Calculated properties

1. Cu$_4$YP$_2$ (#136), neutral Y monovacancy (V$_{\mathrm{Y}}$), 28-atom cell, from the pure elements: hybrid DFT (HSE06) (remark: doubtful: it includes the strain energy of another functional's geometry) formation energy 3.76 eV
2. VNiSi (P3m1): DFT (PBEsol) density of states within about 0.4 eV of the Fermi energy 0.763 states/eV per atom, spin polarization near the Fermi level -2.67 %, maximum spin magnetic moment on a single atom 0.377 Bohr magnetons
3. ordered SnS$_{0.4}$Se$_{1.6}$ (#12), two-dimensional crystal, 2 layers: rev-vdW-DF2 electron affinity χ 5.55 eV
4. Ru$_2$Cr (#12): v2-sregTM density of states within about 0.2 eV of the Fermi energy 1.014 states/eV per atom